Calculated properties

KLiZnCl4 (P21/m, No. 11) was studied in HSE06 hybrid DFT, where its computed minimum direct band gap equals 5.95 eV and its computed band gap with SOC equals 5.94 eV.
NaCaFeH6 (F-43m, No. 216) was studied in HSE06 hybrid DFT, where its computed minimum direct band gap equals 3.29 eV.
Eu6PoO12 (R-3, No. 148) was studied in HSE06 hybrid DFT, where its computed minimum direct band gap equals 2.25 eV.
Within r2SCAN+U, Mg2FeO3 (P-1, No. 2) is found to have a computed minimum direct band gap of 2.88 eV.
BaAgHgF6 (P1, No. 1) was studied in r2SCAN meta-GGA, where its computed minimum direct band gap equals 1.85 eV and its computed band gap with SOC equals 1.30 eV.
Within HSE06 hybrid DFT, C4H4BrCsN2O3 (P21/c) is found to have a computed minimum direct band gap of 4.41 eV and a computed band gap with SOC of 4.31 eV.
LaAuZnP2 (P3m1, No. 156) was studied in r2SCAN meta-GGA, where its computed minimum direct band gap equals 0.13 eV and its computed band gap with SOC equals 0.06 eV.
Re2O5(SO4)2 (Pba2, No. 32) was studied in HSE06 hybrid DFT, where its computed minimum direct band gap equals 3.99 eV, its computed band gap with SOC equals 3.82 eV and its computed lowest direct bandgap including spin-orbit interaction equals 3.84 eV.
Within r2SCAN+U, Rb2KFeOF5 (I4mm, No. 107) is found to have a computed minimum direct band gap of 2.07 eV.
Within HSE06 hybrid DFT, C15H10BrFO (P-1) is found to have a computed minimum direct band gap of 2.94 eV and a computed band gap with SOC of 2.94 eV.
Within HSE06 hybrid DFT, CaOsF6 (R-3) is found to have a computed minimum direct band gap of 2.36 eV.
Within HSE06 hybrid DFT, AgCoCl3 (C2/c, No. 15) is found to have a computed minimum direct band gap of 3.63 eV.